Simulation summary

Task: estimate the r2SCAN+U result for NaFe2F6 (C2, #5).
Answer: ρ_calc 3.60 g/cm3 and signed distance to the hull of all other phases (positive above) 16 meV per atom

Q: What does r2SCAN meta-GGA give for LiHg (P6_3/mmc, #194)?
A: The ρ_calc is 8.55 g/cm3, the signed distance to the hull of all other phases (positive above) is 136 meV per atom, the atomisation energy per atom is 1.26 eV/atom and the total density of states (TDOS) at EF is 0.39 per eV per atom.

Task: estimate the r2SCAN meta-GGA result for SrCaMg2Si2 (P4/nmm, #129).
Answer: ρ_calc 2.63 g/cm3, signed distance to the hull of all other phases (positive above) 16 meV per atom and atomisation energy per atom 3.25 eV/atom

Task: estimate the r2SCAN meta-GGA result for Ag3BO3-II (R-3c, #167).
Answer: ρ_calc 6.31 g/cm3, signed distance to the hull of all other phases (positive above) 6 meV per atom and atomisation energy per atom 4.35 eV/atom

Task: estimate the HSE06 hybrid DFT result for NaCuSe2 (I-4m2, #119).
Answer: ρ_calc 4.68 g/cm3 and signed distance to the hull of all other phases (positive above) 72 meV per atom

Task: estimate the DFT (PBE) result for ThIrSb (F-43m, #216).
Answer: ρ_calc 11.76 g/cm3, signed distance to the hull of all other phases (positive above) -24 meV per atom and atomisation energy per atom 6.35 eV/atom

Q: What does r2SCAN meta-GGA give for BaRe2C2 (I4/mmm, #139)?
A: The ρ_calc is 9.91 g/cm3, the atomisation energy per atom is 6.23 eV/atom and the total density of states (TDOS) at EF is 0.82 per eV per atom.

Q: What does DFT-LDA give for LiNdPb6 (Fm-3m, #225)?
A: The ρ_calc is 10.68 g/cm3 and the total density of states (TDOS) at EF is 0.46 per eV per atom.

Task: estimate the r2SCAN meta-GGA result for La4Ni2O9 (C222, #21).
Answer: ρ_calc 7.12 g/cm3, signed distance to the hull of all other phases (positive above) 83 meV per atom and atomisation energy per atom 6.18 eV/atom

Q: What does r2SCAN meta-GGA give for SrMgZnN2 (P3m1, #156)?
A: The ρ_calc is 4.94 g/cm3 and the atomisation energy per atom is 3.59 eV/atom.

Q: What does r2SCAN meta-GGA give for YNiSi3 (Cmmm, #65)?
A: The ρ_calc is 4.74 g/cm3, the signed distance to the hull of all other phases (positive above) is -12 meV per atom, the atomisation energy per atom is 5.26 eV/atom and the total density of states (TDOS) at EF is 0.24 per eV per atom.

Q: What does r2SCAN meta-GGA give for K2CoPd2S4 (Fmmm)?
A: The ρ_calc is 3.86 g/cm3, the signed distance to the hull of all other phases (positive above) is 21 meV per atom and the atomisation energy per atom is 3.76 eV/atom.